Formula & Symmetry & Case & Method & Remark & Result & experiment \\
\hline
monoclinic Ag1 Al1 S1 Se1 & Cc, monoclinic & - & DFT-LDA & - & hole mass (harmonic mean over directions) 0.444 m_e & - \\
MgCd2HgTe4 & Cm & - & WC & - & hole mass (harmonic mean over directions) 0.167 m_e & - \\
monoclinic Al1 Ga3 O6 & Cm, monoclinic & strained +0.75% in shear between [100] and [010] & DFT (PBEsol) & doubtful: the differences between the cells may be largely numerical noise or rounding & hole mass (harmonic mean over directions) 3.193 m_e & - \\
orthorhombic Ba3 O9 Sn1 Ti2 & Cmmm, orthorhombic & - & PBE+U & - & hole mass (harmonic mean over directions) 1.129 m_e & - \\
rhombohedral thallium(I) hexafluoroarsenate & R$\bar{3}$, rhombohedral & same cell size and shape as KAsF$_6$ & DFT (PBEsol) & - & hole mass (harmonic mean over directions) 2.965 m_e & - \\
Rb2KInF6 & Fm-3m & +1.2% biaxial strain in the (001) plane & DFT (PBEsol) & - & hole mass (harmonic mean over directions) 2.202 m_e; energy relative to the unstrained cell 0.825 meV/atom; mean in-plane stress, positive in tension 0.994 GPa & - \\
orthorhombic O10 Sn3 Ti2 & Cmmm, orthorhombic & - & DFT (PBEsol) & - & hole mass (harmonic mean over directions) 1.722 m_e & - \\
KLaHf2O6 & Amm2 & - & vdW-DF-cx & - & hole mass (harmonic mean over directions) 1.317 m_e & - \\
monoclinic Pt1 S4 Zr1 & C2/m, monoclinic & -0.8% strain applied along the [001] axis & optB88-vdW & doubtful & hole mass (harmonic mean over directions) 0.892 m_e & - \\
tetragonal Ag3 Cu3 N2 & P$\bar{4}$m2, tetragonal & - & DFT-LDA & - & hole mass (harmonic mean over directions) 0.259 m_e & - \\
MgZnO2 & P-4m2 & - & DFT (PBE) & - & hole mass (harmonic mean over directions) 0.814 m_e & - \\
vacancy-ordered double perovskite rubidium hexabromoplatinate(IV) & Fm$\bar{3}$m, cubic & same cell size and shape as K$_2$PtBr$_6$ & DFT (PBEsol) & doubtful & hole mass (harmonic mean over directions) 0.949 m_e & - \\
rhombohedral S3 Sn1 Sr1 & R3m, rhombohedral & - & DFT-LDA & - & hole mass (harmonic mean over directions) 1.265 m_e & - \\
tetragonal O9 Pb1 Sr2 Ti3 & P4/mmm, tetragonal & -1% biaxial strain parallel to (001) & DFT (PBE) & doubtful & hole mass (harmonic mean over directions) 1.444 m_e & - \\
orthorhombic Mo3 S8 W1 & Imm2, orthorhombic & - & GFN1-xTB (tight binding) & doubtful: it relaxed to a cell whose proportions differ from the given one's by over 8% & hole mass (harmonic mean over directions) 0.942 m_e & - \\
Ge1 Sb2 Se2 Te2 & - & sheet, -2% in-plane uniaxial strain perpendicular to the shortest lattice vector & r2SCAN meta-GGA & - & hole mass (harmonic mean over directions) 0.439 m_e & - \\
GaAlBN3 & Cmcm & - & r2SCAN+rVV10 & - & hole mass (harmonic mean over directions) 0.924 m_e & - \\
hexagonal As1 I2 K1 Sr2 & P$\bar{6}$m2, hexagonal & - & DFT (PBE) & - & hole mass (harmonic mean over directions) 1.055 m_e; shear modulus (Hill average) 12.53 GPa; Young's modulus (Hill average) 31.54 GPa; elastic constant C11 40.05 GPa; elastic constant C12 16.81 GPa & - \\
cubic Mg1 O8 Sc4 Zn1 & F$\bar{4}$3m, cubic & same cell size and shape as MgZnIn$_4$O$_8$ & DFT (PBEsol) & - & hole mass (harmonic mean over directions) 1.056 m_e & - \\
trigonal Al1 Ga3 N6 Sc2 & P3m1, trigonal & - & DFT (PBEsol) & - & hole mass (harmonic mean over directions) 0.685 m_e & - \\
monoclinic lithium metaniobate & C2/m, monoclinic & -1.5% biaxial strain parallel to (010) & DFT-LDA & - & hole mass (harmonic mean over directions) 1.469 m_e & - \\
hexagonal In2 S1 Se1 & P$\bar{6}$m2, hexagonal & - & r2SCAN+D4 & - & hole mass (harmonic mean over directions) 0.259 m_e & - \\
trigonal Cd1 Mg1 Te2 & P3m1, trigonal & at 1.5 GPa & DFT (PBEsol) & - & hole mass (harmonic mean over directions) 0.301 m_e & - \\
As2 Ga3 N1 & - & sheet & DFT (PBEsol) & doubtful: the gap is so narrow that the bands may be inverted & hole mass (harmonic mean over directions) 0.580 m_e & - \\
hexagonal Br1 F1 Mg1 & P6$_3$/mmc, hexagonal & +2.4% strain along [1$\bar{1}$00], no Poisson relaxation & optB88-vdW & - & hole mass (harmonic mean over directions) 1.754 m_e; energy relative to the unstrained cell -0.788 meV/atom; uniaxial stress, positive in tension 0.710 GPa & - \\
tetragonal Ag1 B1 S2 & I$\bar{4}$2d, tetragonal & - & rSCAN & - & hole mass (harmonic mean over directions) 0.798 m_e & - \\
LiNbO3-type ZnGeO3 & R3c & +2% biaxial strain in the (10-10) plane, other dimensions held & DFT (PBE) & - & hole mass (harmonic mean over directions) 2.454 m_e; energy relative to the unstrained cell 9.685 meV/atom; mean in-plane stress, positive in tension 7.728 GPa & - \\
AlB3N3P & Pmm2 & at 3 GPa & PBE+D3(BJ) & doubtful & hole mass (harmonic mean over directions) 0.456 m_e & - \\
monoclinic O5 Sn1 W1 & Cm, monoclinic & at 5 GPa & DFT (PBEsol) & - & hole mass (harmonic mean over directions) 4.803 m_e & - \\
rhombohedral Cd3 Mg2 Te5 & R3m, rhombohedral & +2% strain along [0001], no Poisson relaxation & r2SCAN meta-GGA & - & hole mass (harmonic mean over directions) 0.319 m_e; energy relative to the unstrained cell 2.471 meV/atom; uniaxial stress, positive in tension 1.261 GPa & - \\
tetragonal zinc silicon diphosphide & I$\bar{4}$2d, tetragonal & same cell size and shape as ZnGeP$_2$ & r2SCAN meta-GGA & - & hole mass (harmonic mean over directions) 0.282 m_e; shear modulus (Hill average) 57.12 GPa; Young's modulus (Hill average) 136.5 GPa; elastic constant C11 128.0 GPa; elastic constant C12 45.72 GPa & unstrained ZnSiP2 (I-42d): hole mass 0.4 m_e \\
LuYAl2O6 & P4/mmm & at 16 GPa & WC & - & hole mass (harmonic mean over directions) 0.716 m_e & - \\